Relaxed structures from a DFT study of an adlayer of EtCp on Al-terminated NiAl(100)

They can include metastable forms and reference structures, such as a clean host or a free molecule. Learned potentials proposed many of the starting structures, and made any amorphous part.

A slab (Al72C35H45Ni54), relaxed in rev-vdW-DF2 with the first 72 atoms held:
206
Lattice="12.2214 0 0 0 12.2214 0 0 0 30" pbc="T T F"
Al 2.037 0 6
Al 6.111 0 6
Al 10.184 0 6
Al 0 2.037 6
Al 4.074 2.037 6
Al 8.148 2.037 6
Al 2.037 4.074 6
Al 6.111 4.074 6
Al 10.184 4.074 6
Al 0 6.111 6
Al 4.074 6.111 6
Al 8.148 6.111 6
Al 2.037 8.148 6
Al 6.111 8.148 6
Al 10.184 8.148 6
Al 0 10.184 6
Al 4.074 10.184 6
Al 8.148 10.184 6
Ni 0 0 7.44
Ni 4.074 0 7.44
Ni 8.148 0 7.44
Ni 2.037 2.037 7.44
Ni 6.111 2.037 7.44
Ni 10.184 2.037 7.44
Ni 0 4.074 7.44
Ni 4.074 4.074 7.44
Ni 8.148 4.074 7.44
Ni 2.037 6.111 7.44
Ni 6.111 6.111 7.44
Ni 10.184 6.111 7.44
Ni 0 8.148 7.44
Ni 4.074 8.148 7.44
Ni 8.148 8.148 7.44
Ni 2.037 10.184 7.44
Ni 6.111 10.184 7.44
Ni 10.184 10.184 7.44
Al 2.037 0 8.881
Al 6.111 0 8.881
Al 10.184 0 8.881
Al 0 2.037 8.881
Al 4.074 2.037 8.881
Al 8.148 2.037 8.881
Al 2.037 4.074 8.881
Al 6.111 4.074 8.881
Al 10.184 4.074 8.881
Al 0 6.111 8.881
Al 4.074 6.111 8.881
Al 8.148 6.111 8.881
Al 2.037 8.148 8.881
Al 6.111 8.148 8.881
Al 10.184 8.148 8.881
Al 0 10.184 8.881
Al 4.074 10.184 8.881
Al 8.148 10.184 8.881
Ni 0 0 10.321
Ni 4.074 0 10.321
Ni 8.148 0 10.321
Ni 2.037 2.037 10.321
Ni 6.111 2.037 10.321
Ni 10.184 2.037 10.321
Ni 0 4.074 10.321
Ni 4.074 4.074 10.321
Ni 8.148 4.074 10.321
Ni 2.037 6.111 10.321
Ni 6.111 6.111 10.321
Ni 10.184 6.111 10.321
Ni 0 8.148 10.321
Ni 4.074 8.148 10.321
Ni 8.148 8.148 10.321
Ni 2.037 10.184 10.321
Ni 6.111 10.184 10.321
Ni 10.184 10.184 10.321
Al 2.038 0.012 11.745
Al 6.11 0.004 11.748
Al 0.011 2.035 11.743
Al 8.145 2.029 11.741
Al 10.163 4.063 11.729
Al 0.021 6.128 11.738
Al 8.142 10.159 11.738
Al 12.196 10.18 11.73
Al 10.192 12.208 11.738
Al 4.076 2.046 11.753
Al 2.049 4.086 11.758
Al 6.115 4.093 11.755
Al 4.073 6.114 11.756
Al 8.155 6.111 11.758
Al 2.048 8.144 11.751
Al 10.169 8.138 11.759
Al 6.106 8.153 11.751
Al 4.072 10.176 11.761
Ni 12.196 4.092 13.102
Ni 1.999 10.198 13.108
Ni 8.165 12.179 13.107
Ni 12.206 0.007 13.225
Ni 10.204 2.007 13.165
Ni 2.043 2.06 13.215
Ni 6.115 2.096 13.187
Ni 8.127 4.014 13.244
Ni 4.095 4.069 13.242
Ni 10.253 6.042 13.194
Ni 6.086 6.161 13.206
Ni 4.098 8.127 13.236
Ni 0.01 8.158 13.218
Ni 8.076 8.153 13.248
Ni 6.087 10.194 13.247
Ni 10.159 10.189 13.247
Ni 4.091 12.205 13.2
Ni 2.079 6.143 13.253
Al 8.209 6.073 14.497
Al 10.154 8.107 14.507
Al 12.218 10.182 14.541
Al 2.042 0.008 14.572
Al 6.126 0.034 14.572
Al 10.173 0.006 14.618
Al 4.082 1.978 14.606
Al 8.188 1.977 14.572
Al 0.002 2.05 14.597
Al 10.197 4.024 14.569
Al 1.985 4.091 14.584
Al 0.024 6.113 14.587
Al 2.052 8.2 14.596
Al 8.13 10.206 14.58
Al 6.13 4.147 14.666
Al 4.089 6.072 14.674
Al 6.095 8.214 14.669
Al 4.029 10.212 14.652
H 6.729 6.702 16.069
H 6.551 2.757 16.167
H 3.578 3.393 16.175
H 3.77 7.372 16.338
C 8.161 1.111 16.431
C 12.207 2.92 16.444
C 1.084 4.05 16.432
C 6.911 0.164 16.465
C 9.4 0.165 16.547
C 2.142 9.023 16.504
C 3.114 10.261 16.503
C 2.146 11.496 16.496
C 4.363 2.704 16.573
C 0.292 5.361 16.588
C 5.958 7.369 16.591
C 5.722 3.336 16.651
C 10.896 3.675 16.665
C 4.602 6.741 16.719
C 0.801 9.582 16.788
C 0.815 10.962 16.819
C 7.465 11.06 16.827
C 11.169 5.03 16.945
C 8.84 11.075 16.947
H 10.536 9.789 16.99
H 10.02 3.177 17.096
H 0.756 6.212 17.104
H 10.376 7.008 17.088
H 12.182 8.955 17.088
H 6.851 10.208 17.138
H 12.179 11.585 17.088
H 2.464 0.103 17.15
H 6.123 0.495 17.163
H 10.185 0.54 17.226
H 8.14 1.795 17.292
H 0.159 2.198 17.266
H 1.777 3.92 17.279
H 2.409 8.275 17.267
H 9.181 5.738 17.365
C 10.231 6.016 17.561
H 9.046 9.042 17.561
C 9.63 9.977 17.583
H 4.728 9.439 17.698
C 4.025 10.288 17.741
H 4.642 11.203 17.695
H 8.097 3.895 17.756
C 3.988 2.44 17.94
C 6.461 7.473 17.934
C 6.059 3.401 18.044
C 4.396 6.512 18.133
H 2.997 2.102 18.249
H 7.486 7.754 18.185
H 2.28 6.545 18.336
H 2.999 4.952 18.429
C 7.371 3.865 18.585
C 4.999 2.854 18.802
C 3.142 5.997 18.757
C 5.529 6.961 18.836
H 7.25 4.92 18.898
C 10.018 10.313 19.032
C 10.477 6.136 19.075
C 3.301 10.258 19.095
H 10.609 11.239 19.085
H 2.694 9.345 19.21
H 2.629 11.122 19.215
H 11.497 6.494 19.282
H 8.018 1.981 19.485
H 9.766 6.846 19.525
H 10.622 9.504 19.468
H 10.353 5.164 19.574
H 9.119 10.449 19.652
C 7.914 3.043 19.758
H 4.972 2.777 19.889
H 5.661 6.909 19.917
H 4.028 10.279 19.922
H 8.9 3.412 20.072
C 3.09 6.059 20.281
H 7.245 3.099 20.629
H 2.129 5.669 20.648
H 3.201 7.091 20.647
H 3.889 5.451 20.731

A slab (Al72C42H54Ni54), relaxed in rev-vdW-DF2 with the first 72 atoms held:
222
Lattice="12.2214 0 0 0 12.2214 0 0 0 30" pbc="T T F"
Al 2.037 0 6
Al 6.111 0 6
Al 10.184 0 6
Al 0 2.037 6
Al 4.074 2.037 6
Al 8.148 2.037 6
Al 2.037 4.074 6
Al 6.111 4.074 6
Al 10.184 4.074 6
Al 0 6.111 6
Al 4.074 6.111 6
Al 8.148 6.111 6
Al 2.037 8.148 6
Al 6.111 8.148 6
Al 10.184 8.148 6
Al 0 10.184 6
Al 4.074 10.184 6
Al 8.148 10.184 6
Ni 0 0 7.44
Ni 4.074 0 7.44
Ni 8.148 0 7.44
Ni 2.037 2.037 7.44
Ni 6.111 2.037 7.44
Ni 10.184 2.037 7.44
Ni 0 4.074 7.44
Ni 4.074 4.074 7.44
Ni 8.148 4.074 7.44
Ni 2.037 6.111 7.44
Ni 6.111 6.111 7.44
Ni 10.184 6.111 7.44
Ni 0 8.148 7.44
Ni 4.074 8.148 7.44
Ni 8.148 8.148 7.44
Ni 2.037 10.184 7.44
Ni 6.111 10.184 7.44
Ni 10.184 10.184 7.44
Al 2.037 0 8.881
Al 6.111 0 8.881
Al 10.184 0 8.881
Al 0 2.037 8.881
Al 4.074 2.037 8.881
Al 8.148 2.037 8.881
Al 2.037 4.074 8.881
Al 6.111 4.074 8.881
Al 10.184 4.074 8.881
Al 0 6.111 8.881
Al 4.074 6.111 8.881
Al 8.148 6.111 8.881
Al 2.037 8.148 8.881
Al 6.111 8.148 8.881
Al 10.184 8.148 8.881
Al 0 10.184 8.881
Al 4.074 10.184 8.881
Al 8.148 10.184 8.881
Ni 0 0 10.321
Ni 4.074 0 10.321
Ni 8.148 0 10.321
Ni 2.037 2.037 10.321
Ni 6.111 2.037 10.321
Ni 10.184 2.037 10.321
Ni 0 4.074 10.321
Ni 4.074 4.074 10.321
Ni 8.148 4.074 10.321
Ni 2.037 6.111 10.321
Ni 6.111 6.111 10.321
Ni 10.184 6.111 10.321
Ni 0 8.148 10.321
Ni 4.074 8.148 10.321
Ni 8.148 8.148 10.321
Ni 2.037 10.184 10.321
Ni 6.111 10.184 10.321
Ni 10.184 10.184 10.321
Al 0.014 2.034 11.742
Al 8.154 2.031 11.729
Al 4.061 2.058 11.741
Al 10.2 4.051 11.721
Al 0.024 6.113 11.742
Al 8.135 6.116 11.734
Al 4.075 10.189 11.745
Al 8.144 10.171 11.744
Al 12.207 10.182 11.723
Al 6.117 12.21 11.742
Al 2.037 0.022 11.767
Al 2.047 4.084 11.787
Al 6.088 4.08 11.751
Al 4.069 6.107 11.768
Al 2.029 8.132 11.764
Al 6.104 8.159 11.759
Al 10.178 8.159 11.763
Al 10.19 12.204 11.756
Ni 6.114 2.006 13.104
Ni 8.153 4.086 13.116
Ni 10.181 6.094 13.09
Ni 2.027 10.19 13.109
Ni 4.107 0.017 13.204
Ni 10.182 1.974 13.217
Ni 0.015 4.106 13.206
Ni 6.117 6.124 13.222
Ni 4.043 8.136 13.185
Ni 8.129 8.092 13.222
Ni 12.215 8.124 13.203
Ni 6.09 10.241 13.243
Ni 8.153 12.214 13.19
Ni 12.198 12.197 13.242
Ni 2.071 2.061 13.277
Ni 4.043 4.136 13.311
Ni 2.067 6.128 13.347
Ni 10.178 10.192 13.25
Al 4.13 2.049 14.541
Al 8.169 2.046 14.528
Al 12.216 2.042 14.485
Al 10.166 4.064 14.498
Al 0.022 10.141 14.492
Al 8.123 10.167 14.5
Al 6.16 4.015 14.553
Al 8.164 6.069 14.647
Al 12.19 6.135 14.564
Al 10.154 8.122 14.637
Al 6.071 8.209 14.592
Al 4.08 10.19 14.562
Al 2.041 12.195 14.609
Al 6.142 0.059 14.711
Al 1.97 4.086 14.731
Al 4.113 6.176 14.684
Al 2.023 8.225 14.703
Al 10.138 12.205 14.685
C 7.418 2.054 16.374
H 5.527 5.425 16.448
C 10.146 7.109 16.423
H 6.931 7.422 16.444
C 3.311 10.175 16.398
C 6.494 3.305 16.469
C 9.708 4.711 16.548
C 11.44 6.29 16.519
C 2.462 11.467 16.492
H 11.331 11.469 16.527
C 6.486 0.837 16.642
H 3.146 3.885 16.632
C 8.978 6.055 16.557
C 5.856 7.613 16.631
C 2.29 9.024 16.627
C 11.076 4.924 16.732
C 5.029 6.372 16.698
C 10.356 11.958 16.723
C 2.055 3.898 16.817
H 3.011 0.076 16.945
H 1.728 1.65 16.937
H 9.23 3.795 16.91
H 11.784 4.121 16.944
C 5.281 2.79 17.14
H 6.962 4.11 17.055
H 0.069 6.686 17.076
H 6.991 0.047 17.217
H 8.194 2.085 17.158
H 2.717 8.194 17.211
H 9.234 10.039 17.189
H 4.057 10.157 17.215
C 5.324 1.433 17.344
H 11.088 1.799 17.328
H 10.063 7.821 17.263
C 1.282 11.055 17.259
C 1.574 2.627 17.388
C 1.172 9.693 17.359
C 9.45 11.073 17.468
C 10.468 0.933 17.558
H 6.176 10.384 17.641
H 4.57 3.431 17.665
H 1.866 5.963 17.733
C 1.68 4.895 17.825
C 5.604 8.332 17.847
H 11.497 8.769 17.798
H 0.629 11.765 17.772
C 8.3 6.252 17.936
H 7.352 5.692 18.017
C 4.37 6.416 17.957
H 8.03 7.314 18.031
C 0.23 8.991 18.297
H 7.423 9.333 18.265
C 6.338 9.538 18.332
H 4.52 11.913 18.347
H 3.759 5.619 18.372
C 4.575 0.782 18.472
H 3.546 1.17 18.538
C 0.971 2.875 18.598
C 4.672 7.609 18.612
H 0.67 8.012 18.558
C 9.037 11.721 18.605
C 9.663 0.803 18.667
C 1.043 4.29 18.884
C 9.18 5.906 19.144
H 10.134 6.455 19.122
H 0.497 2.129 19.238
H 9.412 4.832 19.19
H 11.621 10.706 19.373
H 8.372 11.318 19.367
H 10.083 2.706 19.518
H 4.279 7.905 19.583
C 12.155 9.768 19.583
C 9.458 1.825 19.744
H 8.409 2.182 19.731
H 6.355 0.841 19.755
C 5.291 1.118 19.796
C 5.982 9.923 19.767
H 4.91 10.153 19.866
H 5.234 2.198 19.997
H 0.509 6.041 19.985
C 0.524 4.947 20.126
H 8.659 6.175 20.077
H 0.865 10.011 20.118
H 6.537 10.81 20.093
H 11.698 4.643 20.303
H 11.516 9.171 20.253
H 6.217 9.103 20.462
H 4.826 0.584 20.638
C 9.791 1.304 21.147
H 10.841 0.976 21.202
H 2.404 4.929 21.235
H 9.162 0.441 21.412
C 1.362 4.597 21.364
H 1.379 3.51 21.532
H 9.633 2.082 21.908
H 0.957 5.074 22.268

A slab (Al72C42H54Ni54), relaxed in rev-vdW-DF2 with the first 72 atoms held:
222
Lattice="12.2214 0 0 0 12.2214 0 0 0 30" pbc="T T F"
Al 2.037 0 6
Al 6.111 0 6
Al 10.184 0 6
Al 0 2.037 6
Al 4.074 2.037 6
Al 8.148 2.037 6
Al 2.037 4.074 6
Al 6.111 4.074 6
Al 10.184 4.074 6
Al 0 6.111 6
Al 4.074 6.111 6
Al 8.148 6.111 6
Al 2.037 8.148 6
Al 6.111 8.148 6
Al 10.184 8.148 6
Al 0 10.184 6
Al 4.074 10.184 6
Al 8.148 10.184 6
Ni 0 0 7.44
Ni 4.074 0 7.44
Ni 8.148 0 7.44
Ni 2.037 2.037 7.44
Ni 6.111 2.037 7.44
Ni 10.184 2.037 7.44
Ni 0 4.074 7.44
Ni 4.074 4.074 7.44
Ni 8.148 4.074 7.44
Ni 2.037 6.111 7.44
Ni 6.111 6.111 7.44
Ni 10.184 6.111 7.44
Ni 0 8.148 7.44
Ni 4.074 8.148 7.44
Ni 8.148 8.148 7.44
Ni 2.037 10.184 7.44
Ni 6.111 10.184 7.44
Ni 10.184 10.184 7.44
Al 2.037 0 8.881
Al 6.111 0 8.881
Al 10.184 0 8.881
Al 0 2.037 8.881
Al 4.074 2.037 8.881
Al 8.148 2.037 8.881
Al 2.037 4.074 8.881
Al 6.111 4.074 8.881
Al 10.184 4.074 8.881
Al 0 6.111 8.881
Al 4.074 6.111 8.881
Al 8.148 6.111 8.881
Al 2.037 8.148 8.881
Al 6.111 8.148 8.881
Al 10.184 8.148 8.881
Al 0 10.184 8.881
Al 4.074 10.184 8.881
Al 8.148 10.184 8.881
Ni 0 0 10.321
Ni 4.074 0 10.321
Ni 8.148 0 10.321
Ni 2.037 2.037 10.321
Ni 6.111 2.037 10.321
Ni 10.184 2.037 10.321
Ni 0 4.074 10.321
Ni 4.074 4.074 10.321
Ni 8.148 4.074 10.321
Ni 2.037 6.111 10.321
Ni 6.111 6.111 10.321
Ni 10.184 6.111 10.321
Ni 0 8.148 10.321
Ni 4.074 8.148 10.321
Ni 8.148 8.148 10.321
Ni 2.037 10.184 10.321
Ni 6.111 10.184 10.321
Ni 10.184 10.184 10.321
Al 0.018 2.034 11.743
Al 8.159 2.032 11.722
Al 10.192 4.052 11.73
Al 0.026 6.116 11.735
Al 8.136 6.11 11.733
Al 6.106 8.143 11.749
Al 4.065 10.187 11.735
Al 8.15 10.174 11.741
Al 12.208 10.183 11.726
Al 6.115 12.208 11.723
Al 2.023 0.024 11.765
Al 4.066 2.065 11.76
Al 2.047 4.085 11.79
Al 6.087 4.08 11.75
Al 4.068 6.103 11.773
Al 2.027 8.137 11.769
Al 10.182 8.166 11.759
Al 10.194 12.204 11.758
Ni 6.113 2.012 13.089
Ni 8.136 4.081 13.128
Ni 10.178 6.111 13.086
Ni 2.026 10.198 13.118
Ni 4.061 0.036 13.164
Ni 8.174 0.009 13.205
Ni 10.188 1.965 13.237
Ni 0.003 4.1 13.188
Ni 6.119 6.109 13.228
Ni 4.047 8.133 13.186
Ni 8.14 8.082 13.207
Ni 12.214 8.132 13.217
Ni 6.079 10.192 13.192
Ni 12.197 12.202 13.241
Ni 2.118 2.056 13.296
Ni 4.053 4.107 13.299
Ni 10.185 10.199 13.262
Ni 2.084 6.154 13.359
Al 6.104 0.012 14.523
Al 0.026 2.048 14.477
Al 8.135 2.06 14.521
Al 10.161 4.05 14.502
Al 12.179 6.125 14.528
Al 0.027 10.151 14.494
Al 4.078 10.2 14.538
Al 8.113 10.163 14.483
Al 6.145 4.008 14.578
Al 10.142 8.131 14.634
Al 6.086 8.202 14.571
Al 2.041 12.192 14.646
Al 4.136 2.037 14.726
Al 1.973 4.104 14.696
Al 8.177 6.047 14.655
Al 4.133 6.17 14.698
Al 2.032 8.237 14.727
Al 10.142 12.208 14.707
C 6.215 3.091 16.425
C 9.922 4.757 16.425
H 7.037 7.422 16.398
C 3.357 10.197 16.398
C 5.796 0.676 16.549
C 7.505 2.274 16.54
H 5.549 5.468 16.511
C 9.052 6.036 16.543
C 10.106 7.211 16.471
H 11.512 11.802 16.485
C 5.058 2.027 16.601
H 3.144 3.707 16.555
C 11.439 6.53 16.625
C 5.97 7.658 16.587
C 2.503 11.485 16.551
C 11.281 5.156 16.674
C 2.36 9.033 16.658
C 10.469 12.083 16.742
C 7.17 0.916 16.759
C 2.07 3.885 16.762
H 12.072 4.432 16.84
C 5.115 6.446 16.754
H 0.134 7.03 16.936
H 3.058 0.091 17.014
H 7.903 0.144 17.009
H 1.469 1.701 16.979
H 9.594 3.895 17.018
H 5.318 12.016 16.992
H 8.387 2.659 17.052
H 2.827 8.201 17.21
H 9.744 9.988 17.234
H 4.138 10.17 17.185
H 6.625 10.333 17.235
H 10.857 2.016 17.346
H 6.162 3.822 17.251
H 9.923 7.947 17.275
C 1.418 2.716 17.371
C 1.353 11.041 17.358
C 1.27 9.68 17.453
C 9.837 11.026 17.55
C 10.429 1.048 17.606
H 2.153 5.993 17.573
C 1.858 4.959 17.737
C 5.78 8.454 17.772
H 7.614 5.172 17.921
C 8.346 5.999 17.915
H 0.712 11.732 17.91
C 4.46 2.183 18.022
C 4.513 6.575 18.033
H 3.99 3.173 18.125
H 7.763 6.917 18.078
H 11.588 8.845 18.062
C 6.568 9.671 18.119
H 3.649 1.454 18.181
H 7.617 9.357 18.285
C 0.394 8.958 18.444
H 3.911 5.81 18.515
C 0.878 3.087 18.582
C 4.869 7.798 18.613
H 0.786 7.938 18.583
C 9.81 0.741 18.794
C 1.16 4.48 18.826
C 9.452 11.557 18.754
H 6.241 2.829 19.141
H 9.88 4.928 19.082
C 9.277 5.847 19.127
H 5.969 1.075 19.184
C 5.463 2.05 19.178
H 9.972 6.698 19.208
H 5.026 10.762 19.216
H 0.323 2.437 19.26
C 6.068 10.429 19.345
H 6.686 11.317 19.529
H 4.52 8.161 19.579
H 8.96 11.018 19.564
H 9.866 2.688 19.659
H 12.104 5.934 19.748
H 12.064 10.633 19.737
C 0.324 9.648 19.811
C 9.54 1.672 19.937
C 0.707 5.254 20.032
H 2.228 6.825 20.007
H 8.451 1.738 20.118
H 4.934 2.158 20.137
H 8.685 5.813 20.055
H 1.332 9.786 20.232
H 6.112 9.799 20.246
H 11.955 9.042 20.517
C 1.821 6.07 20.696
H 0.276 4.553 20.766
H 2.652 5.42 21.008
H 11.328 1.202 21.1
C 10.236 1.243 21.236
H 9.906 0.242 21.551
H 1.447 6.601 21.584
H 10.017 1.944 22.054

A slab (Al72C42H54Ni54), relaxed in rev-vdW-DF2 with the first 72 atoms held:
222
Lattice="12.2214 0 0 0 12.2214 0 0 0 30" pbc="T T F"
Al 2.037 0 6
Al 6.111 0 6
Al 10.184 0 6
Al 0 2.037 6
Al 4.074 2.037 6
Al 8.148 2.037 6
Al 2.037 4.074 6
Al 6.111 4.074 6
Al 10.184 4.074 6
Al 0 6.111 6
Al 4.074 6.111 6
Al 8.148 6.111 6
Al 2.037 8.148 6
Al 6.111 8.148 6
Al 10.184 8.148 6
Al 0 10.184 6
Al 4.074 10.184 6
Al 8.148 10.184 6
Ni 0 0 7.44
Ni 4.074 0 7.44
Ni 8.148 0 7.44
Ni 2.037 2.037 7.44
Ni 6.111 2.037 7.44
Ni 10.184 2.037 7.44
Ni 0 4.074 7.44
Ni 4.074 4.074 7.44
Ni 8.148 4.074 7.44
Ni 2.037 6.111 7.44
Ni 6.111 6.111 7.44
Ni 10.184 6.111 7.44
Ni 0 8.148 7.44
Ni 4.074 8.148 7.44
Ni 8.148 8.148 7.44
Ni 2.037 10.184 7.44
Ni 6.111 10.184 7.44
Ni 10.184 10.184 7.44
Al 2.037 0 8.881
Al 6.111 0 8.881
Al 10.184 0 8.881
Al 0 2.037 8.881
Al 4.074 2.037 8.881
Al 8.148 2.037 8.881
Al 2.037 4.074 8.881
Al 6.111 4.074 8.881
Al 10.184 4.074 8.881
Al 0 6.111 8.881
Al 4.074 6.111 8.881
Al 8.148 6.111 8.881
Al 2.037 8.148 8.881
Al 6.111 8.148 8.881
Al 10.184 8.148 8.881
Al 0 10.184 8.881
Al 4.074 10.184 8.881
Al 8.148 10.184 8.881
Ni 0 0 10.321
Ni 4.074 0 10.321
Ni 8.148 0 10.321
Ni 2.037 2.037 10.321
Ni 6.111 2.037 10.321
Ni 10.184 2.037 10.321
Ni 0 4.074 10.321
Ni 4.074 4.074 10.321
Ni 8.148 4.074 10.321
Ni 2.037 6.111 10.321
Ni 6.111 6.111 10.321
Ni 10.184 6.111 10.321
Ni 0 8.148 10.321
Ni 4.074 8.148 10.321
Ni 8.148 8.148 10.321
Ni 2.037 10.184 10.321
Ni 6.111 10.184 10.321
Ni 10.184 10.184 10.321
Al 0.014 2.034 11.742
Al 8.154 2.031 11.729
Al 4.061 2.058 11.741
Al 10.2 4.051 11.721
Al 0.024 6.113 11.742
Al 8.135 6.116 11.733
Al 4.075 10.189 11.745
Al 8.144 10.171 11.744
Al 12.207 10.182 11.723
Al 6.117 12.21 11.742
Al 2.037 0.023 11.767
Al 2.048 4.083 11.787
Al 6.088 4.08 11.751
Al 4.069 6.107 11.768
Al 2.029 8.132 11.764
Al 6.104 8.159 11.759
Al 10.178 8.159 11.763
Al 10.19 12.204 11.756
Ni 6.114 2.006 13.104
Ni 8.153 4.086 13.116
Ni 10.181 6.094 13.09
Ni 2.027 10.189 13.108
Ni 4.107 0.017 13.205
Ni 10.182 1.974 13.217
Ni 0.015 4.106 13.206
Ni 6.117 6.124 13.221
Ni 4.043 8.136 13.184
Ni 8.13 8.091 13.221
Ni 12.215 8.124 13.202
Ni 6.09 10.241 13.243
Ni 10.178 10.191 13.249
Ni 8.153 12.214 13.189
Ni 12.198 12.197 13.242
Ni 2.072 2.061 13.277
Ni 4.044 4.135 13.311
Ni 2.067 6.128 13.346
Al 4.131 2.049 14.543
Al 8.17 2.046 14.528
Al 12.216 2.041 14.485
Al 10.167 4.064 14.498
Al 0.022 10.14 14.492
Al 8.123 10.166 14.499
Al 6.161 4.015 14.552
Al 8.164 6.069 14.646
Al 12.191 6.135 14.564
Al 10.154 8.122 14.637
Al 6.071 8.209 14.591
Al 4.08 10.19 14.562
Al 2.041 12.195 14.609
Al 6.143 0.058 14.711
Al 1.97 4.086 14.731
Al 4.113 6.176 14.683
Al 2.023 8.224 14.702
Al 10.137 12.205 14.684
C 7.419 2.053 16.375
H 5.526 5.425 16.448
C 10.146 7.109 16.422
H 6.931 7.421 16.441
C 3.31 10.174 16.398
C 6.494 3.303 16.468
C 9.708 4.712 16.549
C 11.441 6.29 16.518
C 2.459 11.465 16.491
H 11.329 11.467 16.522
C 6.489 0.834 16.641
H 3.146 3.892 16.632
C 8.978 6.056 16.557
C 5.857 7.613 16.629
C 2.291 9.022 16.626
C 11.076 4.924 16.732
C 5.028 6.372 16.697
C 10.356 11.959 16.72
C 2.056 3.9 16.818
H 3.007 0.074 16.947
H 1.734 1.651 16.93
H 9.229 3.795 16.91
H 11.784 4.121 16.945
C 5.28 2.786 17.135
H 6.959 4.108 17.057
H 0.069 6.685 17.076
H 6.994 0.045 17.217
H 8.194 2.085 17.16
H 2.72 8.191 17.209
H 9.233 10.043 17.194
H 4.056 10.157 17.214
C 5.325 1.429 17.341
H 11.097 1.799 17.319
H 10.064 7.822 17.262
C 1.279 11.05 17.258
C 1.578 2.627 17.384
C 1.172 9.688 17.36
C 9.455 11.075 17.472
C 10.477 0.933 17.555
H 6.176 10.385 17.639
H 4.566 3.426 17.659
H 1.864 5.961 17.743
C 1.679 4.893 17.831
C 5.606 8.332 17.845
H 11.499 8.763 17.806
H 0.626 11.759 17.771
C 8.299 6.253 17.935
H 7.351 5.694 18.015
C 4.371 6.418 17.957
H 8.03 7.316 18.029
C 0.235 8.985 18.301
H 7.426 9.334 18.256
C 6.341 9.538 18.328
H 4.521 11.909 18.344
H 3.759 5.622 18.373
C 4.577 0.779 18.469
H 3.547 1.166 18.535
C 0.974 2.868 18.595
C 4.674 7.61 18.611
H 0.676 8.006 18.56
C 9.053 11.724 18.614
C 9.683 0.805 18.67
C 1.043 4.282 18.887
C 9.177 5.908 19.144
H 10.132 6.456 19.122
H 0.501 2.118 19.231
H 9.408 4.835 19.192
H 11.628 10.698 19.381
H 8.395 11.321 19.383
H 10.091 2.717 19.504
H 4.281 7.908 19.582
C 12.165 9.762 19.589
H 6.359 0.838 19.748
C 5.295 1.115 19.792
C 9.498 1.822 19.756
H 8.442 2.151 19.791
C 5.991 9.922 19.765
H 4.92 10.152 19.869
H 5.237 2.195 19.992
H 0.545 6.03 20.01
C 0.518 4.933 20.13
H 8.656 6.179 20.076
H 0.877 10.007 20.118
H 6.549 10.808 20.089
H 11.678 4.663 20.276
H 11.531 9.164 20.262
H 6.229 9.101 20.458
H 4.831 0.58 20.635
H 10.97 1.007 21.145
C 9.91 1.306 21.14
H 2.368 4.824 21.283
H 9.318 0.425 21.43
C 1.312 4.53 21.381
H 1.284 3.44 21.53
H 9.766 2.078 21.911
H 0.902 5.007 22.283
